First-principles data

KCaF3 in Pm-3m
functional: PBEsol
bulk modulus B: 53 GPa

Hf2ZrC3 in P-3m1
functional: PBEsol
bulk modulus B: 248 GPa

In2PN in P-4m2, tetragonal
functional: PBEsol
bulk modulus B: 92 GPa

ordered In0.5Sc0.5N in R3m, rhombohedral
functional: PET-OMAD-S (machine-learned potential)
bulk modulus B: 136 GPa

ordered Na0.5Li1.5S in Pn-3m, cubic
functional: PBEsol
bulk modulus B: 38 GPa

MoNiAl2 in Fm-3m
functional: LDA
bulk modulus B: 179 GPa

TiNb2Ru3 in P4/mmm, tetragonal
functional: PET-OMAD-S (machine-learned potential)
bulk modulus B: 230 GPa

pyrite-type SiP2 in Pa-3
functional: PBEsol
bulk modulus B: 120 GPa
experiment: SiP2 (phase not stated): bulk modulus 128.4 GPa (298 K)

MgGeN2 in R3m, rhombohedral, biaxially strained by +0.75% in the (0001) plane
functional: PBEsol
bulk modulus B: 132 GPa

Mg2SiSe4 in Fd-3m, cubic
functional: PET-OMAD-S+D3(BJ) (machine-learned potential)
bulk modulus B: 67 GPa

HfZrTiN3 in I4mm
functional: PBEsol
bulk modulus B: 273 GPa

MoH2 in I4/mmm, on the lattice of TiH2
functional: PET-MAD-S 1.6 (machine-learned potential)
remark: doubtful: it relaxed to a cell whose proportions differ from the given one's by over 8%
bulk modulus B: 185 GPa